Calculated properties

When ZnHgSeTe [Pmm2, #25] is calculated with PBE, the bulk modulus is 43 GPa.
We ran MACE-MPA-0 (machine-learned potential) on Ru₂PbSi [P2₁, #4] and found that its bulk modulus is 145 GPa.